First-principles data

v2-sregTM predicts that Ga2Ru (Fddd) (pressurized to 3 GPa) has a calculated E_g of 0.21 eV. As measured, Ga2Ru (Fddd) at ambient pressure has an optical gap of 0.85 eV (300 K, direct).